Simulation summary

stepped Si(001)-2x1:H surface, SB steps, rebonded edge structure, reaction SnH4(g) + H* → SnH3* + H2(g) (exchange with a surface group; the two bonds swap partners) at a surface Si atom that is rebonded to a step, 4.73 nm² slab cell
functional: transition-state theory on HSE06-D3(BJ)//r2SCAN+rVV10 with a CCSD(T) cluster correction
remark: not checked against measurements; a lower path may exist
log10(k/s⁻¹) from the adsorbed state at 800 °C: 0.6